DFT results

HSE06 on r²SCAN geometries predicts that an O atom (bonded to 2 In and 2 Zn at 2.00 to 2.18 Å) in amorphous InGaZnO4 (defect-free, quenched sample 7) (remark: such values missed their lab check; a learned potential made the glass; the sign means little, as η is near 1) has a ¹⁷O QCC (C_Q) of 3.66 MHz.